Compound; Symmetry; Method; Average DOS within approximately ±0.4 eV of the Fermi level [states/eV per atom]; Maximum atom-resolved spin moment [μB]
CrTi2CN2; Fmm2; PBEsol; 0.347; 1.860